Calculated properties

compound, case, theory, Bader charge of the reacting Si atom at the transition state [e], Bader charge of the reacting C atom at the transition state [e]
α-cristobalite SiO2(101) with 4.9 Q3 silanols (single Si-OH) per nm², "reaction O-SiH2Me* + O3 → O-SiH2(OOOMe)* (oxidant's insertion; following O-H* + SiH3Me → O-SiH2Me* + H2; the grafted Si is bonded to one O of the surface), A = 1.63 nm² per surface cell", r²SCAN+rVV10, 2.98, -0.41